Calculated properties

adsorbed Ta(CH<sub>3</sub>OH)N species on the N-terminated (10-11) facet of ε-phase TaN | rev-vdW-DF2 (remark: this method missed its lab check) | ΔE<sub>f</sub> (vs. Ta(s), CH<sub>4</sub>(g), H<sub>2</sub>O(g), NH<sub>3</sub>(g), H<sub>2</sub>(g)) -0.63 eV
Al<sub>2</sub>O<sub>3</sub>/GaN(0001) interface with a nearby oxygen vacancy, 3.8 Å into amorphous Al<sub>2</sub>O<sub>3</sub> from interface 2 (N face, (000-1), of GaN), site bonded to 4 Al, E<sub>F</sub> at the GaN VBM, relative to O<sub>2</sub> molecules | HSE06 (remark: one site in one model; not converged with the cell's size; a lower structure may be missing; not checked against measurements) | defect formation energy in charge state +2 -0.14 eV
TaCl adsorbed on Si-terminated TaSi2(10-12) | rev-vdW-DF2 (remark: this method missed its lab check) | formation energy referenced to solid Ta and gas-phase HCl and H<sub>2</sub> -1.68 eV
SiCl<sub>2</sub>F adsorbed on the Si-terminated Mo<sub>3</sub>Si(110) surface | optB88-vdW//rev-vdW-DF2 (remark: the same calculation in rev-vdW-DF2 missed its lab check) | E<sub>f</sub> (vs. HF(g), SiH<sub>4</sub>(g), HCl(g), H<sub>2</sub>(g)) -4.21 eV
RuH adsorbed on the Al-terminated RuAl(100) surface | rev-vdW-DF2 (remark: this method missed its lab check) | E<sub>f</sub> relative to Ru(s) and H<sub>2</sub>(g) 1.10 eV
atomic Al adsorbed on Al/Ni-terminated NiAl(110) precovered with 6.4 O per nm², slab cell with a surface area of 0.94 nm² | r2SCAN+rVV10//rev-vdW-DF2 (remark: the same calculation in rev-vdW-DF2 missed its lab check on clean surfaces; the search may have missed a lower arrangement of the layer) | formation energy relative to Al(s) -0.37 eV | adsorption energy difference from the bare surface (positive if weaker) -0.65 eV
CHCHNH<sub>2</sub> adsorbed on the Si-terminated NiSi<sub>2</sub>(111) surface | optB88-vdW//rev-vdW-DF2 (remark: the same calculation in rev-vdW-DF2 missed its lab check) | reaction energy to form it from the gases CH<sub>4</sub>, NH<sub>3</sub> and H<sub>2</sub> 2.03 eV
CH<sub>3</sub>CHCHC surface species on NiSi(010) with Ni and Si in the outermost layer (axis lengths b < a < c) | r2SCAN+rVV10//rev-vdW-DF2 (remark: the same calculation in rev-vdW-DF2 missed its lab check) | ΔE<sub>f</sub> [CH<sub>4</sub>(g)/H<sub>2</sub>(g) reference] 3.21 eV